Computed values

* TiN(111) with a full layer of O in the places of the next N, and H on one O in three, carrying the product of O-H* + MoOF4 → O-MoOF3* + HF, reaction MoOF3* + H2 → MoHF3(OH)*, 0.93 nm² surface unit cell, gas-phase pressure of 10 Pa: transition-state theory on r2SCAN+rVV10 (remark: not checked against measurements; the product can fall back, so it assumes a further step that takes 1 s; with estimated vibrations) log10 of net reaction events per site per second at 150 °C, disregarding competing reactions -17.8, log10 of net reaction events per site per second at 250 °C, disregarding competing reactions -16.6, log10 of net reaction events per site per second at 350 °C, disregarding competing reactions -15.8, log10 of net reaction events per site per second at 450 °C, disregarding competing reactions -15.2